Calculated properties

Compound & Space group & Functional & Result & measured \\
\hline
Ce$_{2}$Mn$_{2}$Cu$_{15}$ & R$\bar{3}$m & GGA-PBE & maximum on-site magnetic moment 3.21 μ_B; magnetization 0.00 T; spin polarization ratio at the Fermi energy (absolute value) 0.0 % & - \\
Cu$_{3}$(OH)$_{2}$F$_{4}$ & P2$_{1}$/c & r²SCAN & density 4.49 g/cm^3; formation energy ΔE$_{cp}$ relative to the most competing phases -5 meV atom⁻¹; cohesive energy 3.78 eV atom⁻¹ & - \\
GdPtGa & P$\bar{6}$2m & r²SCAN & formation energy -1.1 eV atom⁻¹ & - \\
LiPd$_{2}$ScTe$_{2}$ & P$\bar{4}$m2 & r²SCAN & B$_{0}$ 78 GPa & - \\
double perovskite Ca$_{2}$FeIrO$_{6}$ & - & r2SCAN+rVV10 & net magnetic moment μ 0.0 μB/atom & - \\
ScNbOS$_{2}$ & R$\bar{3}$m & r²SCAN & density 4.46 g/cm^3; formation energy ΔE$_{cp}$ relative to the most competing phases 73 meV atom⁻¹; DOS(E$_{F}$) 0.07 per eV per atom & - \\
Ga$_{5}$As$_{3}$Te$_{3}$ & Cm & GGA-PBE & net magnetic moment μ 0.0 μB/atom & - \\
Ni$_{3}$CoMn$_{4}$Te$_{4}$ & P$\bar{4}$3m & GGA-PBE & net magnetic moment μ 1.6 μB/atom & - \\
CeV4Si2N2 & Cmmm & GGA-PBE & formation energy -0.9 eV atom⁻¹ & - \\
CsAcPo$_{2}$ & R3m & HSEsol & calculated electronic band gap 2.2 eV & - \\
BaLu$_{2}$ZnO$_{5}$ & Immm & DD-r2SCANH with spin-orbit coupling & energy by which the lowest direct gap exceeds the band gap with the DD-r2SCANH functional 0.58 eV & - \\
Rb$_{2}$Co$_{2}$O$_{5}$ & R$\bar{3}$m & r2SCAN+U & formation energy -1.2 eV atom⁻¹ & - \\
La$_{3}$BiS$_{6}$ & Pmn2$_{1}$ & r2SCAN+rVV10 & density 5.52 g/cm^3; formation energy ΔE$_{cp}$ relative to the most competing phases 9 meV atom⁻¹; cohesive energy 5.38 eV atom⁻¹ & - \\
LiMnTe2 & P3121 & r²SCAN & cell volume per atom 24 Å³ per atom & - \\
Ca$_{8}$Ge & Fm$\bar{3}$m & r²SCAN & density 1.75 g/cm^3; cohesive energy 2.43 eV atom⁻¹ & - \\
SrCaAs & I4/mmm & r2SCANh & cell volume per atom 30 Å³ per atom & - \\
Li$_{5}$TiP$_{3}$ & Imm2 & r²SCAN & net magnetic moment μ 0.0 μB/atom & - \\
CrRuP & Pnma & r²SCAN & net magnetic moment μ 0.0 μB/atom & - \\
VReCl6 & R3 & r2SCAN with spin-orbit coupling in second variation & orbital moment m$_{L}$ of the most magnetic atom calculated with r²SCAN -0.042 μ_B & - \\
YOs$_{2}$B$_{2}$ & Fddd & GGA-PBE & formation energy -0.5 eV atom⁻¹ & - \\
Au$_{4}$TlIn$_{4}$ & I422 & r²SCAN & formation energy -0.1 eV atom⁻¹ & - \\
MgPtSn2 & Fm-3m & r²SCAN & net magnetic moment μ 0.0 μB/atom & - \\
BiFe$_{3}$O$_{3}$(TeO$_{3}$)$_{3}$ & R3c & r2SCAN+U & maximum on-site magnetic moment 3.77 μ_B; magnetization 0.00 T; FM stabilisation energy against the most favourable competing order -13 meV per magnetic atom & - \\
CaAl$_{4}$ & I4/mmm & r²SCAN & shear modulus 27 GPa; E 71 GPa & - \\
Sn2Mo3F13 & P-1 & GGA-PBE & net magnetic moment μ 0.0 μB/atom & - \\
KTlF$_{4}$ & P$\bar{6}$ & HSE06 & calculated lowest direct bandgap 3.93 eV & - \\
Al2Te3 & Cc & HSE06 & calculated electronic band gap 2.1 eV & Al2Te3 (phase not stated): band gap = 2.4 eV \\
Tm3AuO & Pm-3m & GGA-PBE & cell volume per atom 20 Å³ per atom & - \\
Lu$_{2}$N$_{2}$(CN$_{2}$)$_{3}$ & P6/mmm & r2SCAN+D3 & cell volume per atom 14 Å³ per atom & - \\
Cl$_{2}$O$_{4}$ & P2$_{1}$ & rev-vdW-DF2 & cell volume per atom 18 Å³ per atom & - \\
MgFe$_{4}$Ge$_{2}$ & P4$_{2}$/mnm & GGA-PBE & formation energy -0.1 eV atom⁻¹ & - \\
Na$_{2}$RhGeO$_{6}$ & R3 & r²SCAN & net magnetic moment μ 0.0 μB/atom & - \\